Formula & Symmetry & Functional & Remark & DOS near EF (about ±0.2 eV) [states/eV per atom] & Spin polarization around the Fermi energy [%] \\
\hline
cubic NiCu & Pm-3m, No. 221 & WC & doubtful & 1.214 & -54.82 \\